First-principles data

TaMnB2 (space group Pmc2_1, #26)
functional: r²SCAN
formation energy: -0.59 eV per atom

TiVRhAl (space group F-43m)
functional: GGA-PBE
formation energy: -0.59 eV per atom

Ca2CoRuO6 (space group P2_1/c, #14)
functional: r2SCAN+U
formation energy: -2.13 eV per atom

LuYCl3 (space group C2/m, #12)
functional: HSEsol
formation energy: -2.04 eV per atom

Mn2OCl2 (space group Fdd2, #43)
functional: HSE
formation energy: -1.68 eV per atom

Na3(OH)2Br (space group P21/m)
functional: GGA-PBE
formation energy: -1.36 eV per atom

SrAg2 (space group Imma, #74)
functional: GGA-PBE
formation energy: -0.31 eV per atom

Tm2PdGe3 (space group P6/mmm, #191)
functional: r²SCAN
formation energy: -0.82 eV per atom

RbPd3As2 (space group Cmcm, #63)
functional: r2SCAN+rVV10
formation energy: -0.43 eV per atom

CsRb2AuBr4 (space group I4/mmm, #139)
functional: r2SCAN+rVV10
formation energy: -1.41 eV per atom

RbZn2Sb2 (space group I4/mmm, #139)
functional: GGA-PBE
formation energy: -0.26 eV per atom

NaNbSe2 (space group P63/mmc)
functional: r²SCAN
formation energy: -1.20 eV per atom

Cs2Au2SnS4 (space group Fddd, #70)
functional: HSEsol
formation energy: -0.78 eV per atom

Bi2Hf5S13 (space group C2/m, #12)
functional: r2SCAN+rVV10
formation energy: -1.41 eV per atom

K3HoO3 (space group C2/m)
functional: r²SCAN
formation energy: -2.15 eV per atom

Ba4As2O (space group Cmce, #64)
functional: r2SCANh
formation energy: -1.80 eV per atom